At the r2SCAN level, a neutral Sr vacancy in SrIr2Si2 (I4/mmm) (Sr-rich) shows a defect formation enthalpy ΔHf of 3.43 eV. At the r2SCAN+rVV10 level, a neutral Ag vacancy in Li2Ag8Pb5Mg5S20 (I-4) (Ag-rich) shows a defect formation enthalpy ΔHf of 1.33 eV. According to r2SCAN+rVV10, a neutral V_Zn center in Bi2ZnTe2S2 (#166) (Zn-rich) has a defect formation enthalpy ΔHf of 2.86 eV. According to r2SCAN, a neutral Ni vacancy in Ni5Pd7 (C2/m) (Ni-rich) has a defect formation enthalpy ΔHf of 0.88 eV. At the r2SCAN level, a neutral Vac_O center in LiMgAl4V6O16 (#160) (O-rich) shows a defect formation enthalpy ΔHf of 5.76 eV. According to r2SCAN+rVV10, a neutral V_Te center in KSrCaYTe4 (#160) (Te-rich) has a defect formation enthalpy ΔHf of 1.39 eV. At the r2SCAN+U level, a neutral O vacancy in NiGe(OH)6 (P-1) (O-rich) shows a defect formation enthalpy ΔHf of 3.99 eV. According to r2SCAN+rVV10, a neutral V_Nb center in NbPdAs8 (#163) (Nb-rich) has a defect formation enthalpy ΔHf of 2.46 eV.